Calculated properties

the reaction SiHCl3* → SiCl3* + H* on Si-terminated CoSi2(111) precovered with 1.8 PF3 per nm², 1.12 nm² cell | harmonic transition-state theory on optB88-vdW//rev-vdW-DF2 (remark: the same calculation in rev-vdW-DF2 missed its lab check on clean surfaces' barriers; DFT didn't follow the whole path; may be too fast, as any rise to the separated fragments isn't counted) | log10(k1/s⁻¹), forward step, T = 200 °C 4.6 | log10(k1/s⁻¹), forward step, T = 300 °C 6.0 | log10(k1/s⁻¹), forward step, T = 400 °C 6.9 | log10 of the reactive sticking coefficient at 300 °C, neglecting site blocking by the layer -4.8
Ti(HI)(NH)I3* → Ti(NH)I3* + HI* on N/Ti-terminated TiN(100) | harmonic transition-state theory on RPBE//rev-vdW-DF2 | log10(k1/s⁻¹), forward step, T = 200 °C 13.0 | log10(k1/s⁻¹), forward step, T = 300 °C 13.1 | log10(k1/s⁻¹), forward step, T = 400 °C 13.1